Computed values

compound	space group	functional	remark	result
rock-salt SnP	Fm$\bar{3}$m, #225	r²SCAN	not checked against measurements	share of the projected density of states at the Fermi level (Sn s orbitals) 23 %; share of the projected density of states at the Fermi level (Sn p orbitals) 31 %; share of the projected density of states at the Fermi level (Sn d orbitals) 1 %; share of the projected density of states at the Fermi level (P s orbitals) 4 %; share of the projected density of states at the Fermi level (P p orbitals) 38 %; share of the projected density of states at the Fermi level (P d orbitals) 2 %
rock-salt TaC	-	r²SCAN	not checked against measurements	share of the projected density of states at the Fermi level (Ta s orbitals) 1 %; share of the projected density of states at the Fermi level (Ta d orbitals) 73 %; share of the projected density of states at the Fermi level (C s orbitals) 2 %; share of the projected density of states at the Fermi level (C p orbitals) 24 %
Li$_{2}$PtIn	F$\bar{4}$3m, #216	r²SCAN	not checked against measurements	share of the projected density of states at the Fermi level (Li s orbitals) 6 %; share of the projected density of states at the Fermi level (Li p orbitals) 4 %; share of the projected density of states at the Fermi level (Pt s orbitals) 4 %; share of the projected density of states at the Fermi level (Pt p orbitals) 4 %; share of the projected density of states at the Fermi level (Pt d orbitals) 22 %; share of the projected density of states at the Fermi level (In s orbitals) 5 %
B19 MoRh	-	r²SCAN	not checked against measurements; the lattice has imaginary phonons at 295 K in one or more functionals	share of the projected density of states at the Fermi level (Mo s orbitals) 4 %; share of the projected density of states at the Fermi level (Mo p orbitals) 2 %; share of the projected density of states at the Fermi level (Mo d orbitals) 56 %; share of the projected density of states at the Fermi level (Rh s orbitals) 3 %; share of the projected density of states at the Fermi level (Rh p orbitals) 3 %; share of the projected density of states at the Fermi level (Rh d orbitals) 31 %
YNi$_{4}$B	P6/mmm, #191	r²SCAN	not checked against measurements	share of the projected density of states at the Fermi level (B p orbitals) 10 %
Ti2SnC MAX phase	P63/mmc	r²SCAN	not checked against measurements	share of the projected density of states at the Fermi level (C p orbitals) 3 %
ZrCo$_{2}$Si$_{2}$	I4/mmm, #139	r²SCAN	not checked against measurements	share of the projected density of states at the Fermi level (Si p orbitals) 11 %; share of the projected density of states at the Fermi level (Si d orbitals) 1 %
Au$_{2}$ScAl	Fm$\bar{3}$m, #225	r²SCAN	not checked against measurements; the lattice has imaginary phonons at 295 K in one or more functionals	share of the projected density of states at the Fermi level (Au p orbitals) 6 %; share of the projected density of states at the Fermi level (Au d orbitals) 13 %
Li5Ni3N3	P-62m	r²SCAN	not checked against measurements	share of the projected density of states at the Fermi level (Li s orbitals) 4 %; share of the projected density of states at the Fermi level (Li p orbitals) 2 %; share of the projected density of states at the Fermi level (Ni s orbitals) 1 %; share of the projected density of states at the Fermi level (Ni p orbitals) 3 %; share of the projected density of states at the Fermi level (Ni d orbitals) 58 %; share of the projected density of states at the Fermi level (N p orbitals) 32 %
YMgCu$_{4}$	F$\bar{4}$3m, #216	r²SCAN	not checked against measurements	share of the projected density of states at the Fermi level (Cu p orbitals) 21 %; share of the projected density of states at the Fermi level (Cu d orbitals) 19 %
purple plague (AuAl2)	Fm-3m	r²SCAN	not checked against measurements	share of the projected density of states at the Fermi level (Al s orbitals) 8 %; share of the projected density of states at the Fermi level (Al p orbitals) 75 %; share of the projected density of states at the Fermi level (Al d orbitals) 1 %; share of the projected density of states at the Fermi level (Au s orbitals) 2 %; share of the projected density of states at the Fermi level (Au p orbitals) 9 %; share of the projected density of states at the Fermi level (Au d orbitals) 6 %
rock-salt TiC	Fm$\bar{3}$m, #225	r²SCAN	not checked against measurements	share of the projected density of states at the Fermi level (Ti p orbitals) 1 %; share of the projected density of states at the Fermi level (Ti d orbitals) 48 %; share of the projected density of states at the Fermi level (C p orbitals) 51 %
LiAg$_{2}$Ge	Fm$\bar{3}$m, #225	r²SCAN	not checked against measurements	share of the projected density of states at the Fermi level (Ge p orbitals) 58 %
CaRh$_{2}$Ge$_{2}$	I4/mmm, #139	r²SCAN	not checked against measurements	share of the projected density of states at the Fermi level (Ca s orbitals) 2 %; share of the projected density of states at the Fermi level (Ca p orbitals) 2 %; share of the projected density of states at the Fermi level (Ca d orbitals) 6 %; share of the projected density of states at the Fermi level (Rh s orbitals) 3 %; share of the projected density of states at the Fermi level (Rh p orbitals) 3 %; share of the projected density of states at the Fermi level (Rh d orbitals) 43 %
CrB-type YSi	-	r²SCAN	not checked against measurements	share of the projected density of states at the Fermi level (Y s orbitals) 2 %; share of the projected density of states at the Fermi level (Y p orbitals) 3 %; share of the projected density of states at the Fermi level (Y d orbitals) 77 %; share of the projected density of states at the Fermi level (Si s orbitals) 1 %; share of the projected density of states at the Fermi level (Si p orbitals) 16 %; share of the projected density of states at the Fermi level (Si d orbitals) 2 %
CuS$_{2}$	Pnnm, #58	r²SCAN	not checked against measurements	share of the projected density of states at the Fermi level (Cu s orbitals) 1 %; share of the projected density of states at the Fermi level (Cu p orbitals) 2 %; share of the projected density of states at the Fermi level (Cu d orbitals) 32 %; share of the projected density of states at the Fermi level (S s orbitals) 1 %; share of the projected density of states at the Fermi level (S p orbitals) 63 %; share of the projected density of states at the Fermi level (S d orbitals) 1 %
HfCo$_{2}$Si$_{2}$	I4/mmm, #139	r²SCAN	not checked against measurements	share of the projected density of states at the Fermi level (Si p orbitals) 11 %; share of the projected density of states at the Fermi level (Si d orbitals) 1 %
Zr$_{2}$Ni$_{2}$Sn	P4/mbm, #127	r²SCAN	not checked against measurements; the lattice has imaginary phonons at 295 K in one or more functionals	share of the projected density of states at the Fermi level (Sn s orbitals) 1 %; share of the projected density of states at the Fermi level (Sn p orbitals) 8 %
Ta$_{2}$Be	I4/mcm, #140	r²SCAN	not checked against measurements	share of the projected density of states at the Fermi level (Ta s orbitals) 5 %; share of the projected density of states at the Fermi level (Ta p orbitals) 6 %; share of the projected density of states at the Fermi level (Ta d orbitals) 80 %; share of the projected density of states at the Fermi level (Be s orbitals) 2 %; share of the projected density of states at the Fermi level (Be p orbitals) 6 %
Li$_{2}$AuGa	F$\bar{4}$3m, #216	r²SCAN	not checked against measurements	share of the projected density of states at the Fermi level (Ga p orbitals) 64 %
MnP-type IrSi	-	r²SCAN	not checked against measurements; the lattice has imaginary phonons at 295 K in one or more functionals	share of the projected density of states at the Fermi level (Si s orbitals) 4 %; share of the projected density of states at the Fermi level (Si p orbitals) 19 %; share of the projected density of states at the Fermi level (Si d orbitals) 1 %; share of the projected density of states at the Fermi level (Ir s orbitals) 3 %; share of the projected density of states at the Fermi level (Ir p orbitals) 2 %; share of the projected density of states at the Fermi level (Ir d orbitals) 71 %
ordered Mg$_{0.5}$Zn$_{0.5}$Ag	Fm$\bar{3}$m, #225	r²SCAN	not checked against measurements	share of the projected density of states at the Fermi level (Mg s orbitals) 8 %; share of the projected density of states at the Fermi level (Mg p orbitals) 10 %; share of the projected density of states at the Fermi level (Ag s orbitals) 20 %; share of the projected density of states at the Fermi level (Ag p orbitals) 27 %; share of the projected density of states at the Fermi level (Ag d orbitals) 7 %; share of the projected density of states at the Fermi level (Zn s orbitals) 9 %
ZrNi$_{2}$Al$_{5}$	I4/mmm, #139	r²SCAN	not checked against measurements	share of the projected density of states at the Fermi level (Zr d orbitals) 26 %; share of the projected density of states at the Fermi level (Ni s orbitals) 2 %; share of the projected density of states at the Fermi level (Ni p orbitals) 1 %; share of the projected density of states at the Fermi level (Ni d orbitals) 33 %; share of the projected density of states at the Fermi level (Al s orbitals) 5 %; share of the projected density of states at the Fermi level (Al p orbitals) 31 %
B2 MgRh	-	r²SCAN	not checked against measurements	share of the projected density of states at the Fermi level (Mg s orbitals) 14 %; share of the projected density of states at the Fermi level (Mg p orbitals) 5 %; share of the projected density of states at the Fermi level (Rh s orbitals) 8 %; share of the projected density of states at the Fermi level (Rh p orbitals) 8 %; share of the projected density of states at the Fermi level (Rh d orbitals) 65 %
α-NbPd$_{3}$	-	r²SCAN	not checked against measurements	share of the projected density of states at the Fermi level (Nb s orbitals) 4 %; share of the projected density of states at the Fermi level (Nb p orbitals) 2 %; share of the projected density of states at the Fermi level (Nb d orbitals) 56 %; share of the projected density of states at the Fermi level (Pd s orbitals) 5 %; share of the projected density of states at the Fermi level (Pd p orbitals) 6 %; share of the projected density of states at the Fermi level (Pd d orbitals) 28 %
CsCl-type RuSi	Pm-3m	r²SCAN	not checked against measurements	share of the projected density of states at the Fermi level (Si s orbitals) 21 %; share of the projected density of states at the Fermi level (Si p orbitals) 22 %; share of the projected density of states at the Fermi level (Si d orbitals) 1 %; share of the projected density of states at the Fermi level (Ru s orbitals) 2 %; share of the projected density of states at the Fermi level (Ru p orbitals) 9 %; share of the projected density of states at the Fermi level (Ru d orbitals) 45 %
L10 CuAu	P4/mmm	r²SCAN	not checked against measurements; the lattice has imaginary phonons at 295 K in one or more functionals	share of the projected density of states at the Fermi level (Cu s orbitals) 17 %; share of the projected density of states at the Fermi level (Cu p orbitals) 12 %; share of the projected density of states at the Fermi level (Cu d orbitals) 20 %; share of the projected density of states at the Fermi level (Au s orbitals) 23 %; share of the projected density of states at the Fermi level (Au p orbitals) 11 %; share of the projected density of states at the Fermi level (Au d orbitals) 18 %
CsCl-type ScAg	-	r²SCAN	not checked against measurements	share of the projected density of states at the Fermi level (Sc s orbitals) 4 %; share of the projected density of states at the Fermi level (Sc p orbitals) 9 %; share of the projected density of states at the Fermi level (Sc d orbitals) 65 %; share of the projected density of states at the Fermi level (Ag s orbitals) 3 %; share of the projected density of states at the Fermi level (Ag p orbitals) 14 %; share of the projected density of states at the Fermi level (Ag d orbitals) 5 %
Cu$_{2}$HfIn	Fm$\bar{3}$m, #225	r²SCAN	not checked against measurements	share of the projected density of states at the Fermi level (In s orbitals) 1 %; share of the projected density of states at the Fermi level (In p orbitals) 14 %; share of the projected density of states at the Fermi level (In d orbitals) 1 %
LaCu$_{2}$	P6/mmm, #191	r²SCAN	not checked against measurements	share of the projected density of states at the Fermi level (La s orbitals) 10 %; share of the projected density of states at the Fermi level (La p orbitals) 1 %; share of the projected density of states at the Fermi level (La d orbitals) 54 %; share of the projected density of states at the Fermi level (La f orbitals) 6 %; share of the projected density of states at the Fermi level (Cu s orbitals) 8 %; share of the projected density of states at the Fermi level (Cu p orbitals) 12 %
Ti$_{2}$Rh	I4/mmm, #139	r²SCAN	not checked against measurements	share of the projected density of states at the Fermi level (Ti s orbitals) 4 %; share of the projected density of states at the Fermi level (Ti p orbitals) 7 %; share of the projected density of states at the Fermi level (Ti d orbitals) 69 %; share of the projected density of states at the Fermi level (Rh s orbitals) 3 %; share of the projected density of states at the Fermi level (Rh p orbitals) 4 %; share of the projected density of states at the Fermi level (Rh d orbitals) 13 %
Mg	I4/mmm	r²SCAN	not checked against measurements; in this method it relaxed into a higher symmetry; the lattice has imaginary phonons at 295 K in one or more functionals	share of the projected density of states at the Fermi level (Mg s orbitals) 33 %; share of the projected density of states at the Fermi level (Mg p orbitals) 66 %; share of the projected density of states at the Fermi level (Mg d orbitals) 1 %